Crystal, System, Functional, Remark, Saddle-point energy relative to the isolated reactants [eV]
OH-terminated amorphous SiO2 (4.1 OH nm⁻²), "reaction O-H* + Ru(EtCp)2 → O-Ru(EtCp)* + EtCpH (Ru(EtCp)2 = bis(ethylcyclopentadienyl)ruthenium) at a full inhibitor layer of CF3COOH (bound by CF3COOH + OH* → C2O2F3* + H2O; 3.4 per nm²), A = 1.45 nm² per cell", r²SCAN+rVV10, "not checked against measurements; a higher saddle may lie on the way; from a constrained structure, not a true saddle; one patch of a glass that a learned potential made; the slab has a lower form", 2.65